Computed values

FeGa$_{2}$N$_{3}$ (I$\bar{4}$m2)
functional: r²SCAN
shear modulus G: 93 GPa
Young modulus: 239 GPa

NaCuO2 (Pnma)
functional: r2SCAN+U
shear modulus G: 39 GPa
Young modulus: 99 GPa

HfV(BO3)2 (R-3)
functional: r2SCAN+U
shear modulus G: 81 GPa
Young modulus: 209 GPa

Hf$_{2}$IrCuSn$_{2}$ (P$\bar{4}$m2)
functional: r²SCAN
shear modulus G: 74 GPa
Young modulus: 187 GPa

Tl3VO4 (Imm2)
functional: r²SCAN
shear modulus G: 11 GPa
Young modulus: 30 GPa

InMoN$_{2}$ (P3m1)
functional: GGA-PBEsol
shear modulus G: 75 GPa
Young modulus: 194 GPa

PdAuH (R3m)
functional: r²SCAN
shear modulus G: 19 GPa
Young modulus: 55 GPa

ZrPdPb (F-43m)
functional: r²SCAN
shear modulus G: 39 GPa
Young modulus: 106 GPa

Ba$_{4}$RuH$_{10}$ (Cmmm)
functional: r²SCAN
shear modulus G: 19 GPa
Young modulus: 48 GPa

RhTiSbO$_{6}$ (P4$_{2}$nm)
functional: r2SCAN+U
shear modulus G: 98 GPa
Young modulus: 256 GPa

InGeTe$_{2}$ (R$\bar{3}$m)
functional: r2SCAN+rVV10
shear modulus G: 23 GPa
Young modulus: 60 GPa

MgNiO$_{2}$ (I4$_{1}$/amd)
functional: r2SCAN+U
shear modulus G: 122 GPa
Young modulus: 302 GPa